DFT results

1. α-quartz SiO2(10-10) with 7.6 vicinal silanols per nm², band of the O-H stretch of hydrogen-bonded OH bonded to Si (the lower in wavenumber of 2 such; one mode per cell) at the reacting site after the step O-H* + HfCl4 → O-HfCl3* + HCl, in-plane cell area of 1.3 nm²: PBEsol (remark: not checked against measurements; the product may have lower forms) out-of-plane IR intensity per cell 290 km/mol